Calculated properties

ScCoFeGe2 (space group I-4m2, no. 119), -2.25% (001) biaxial strain | DFT-LDA | volume: 13.8 Å³/atom
CsCu2Cl2I (space group P21/m, no. 11) | DFT (r2SCAN) | static permittivity: 6.3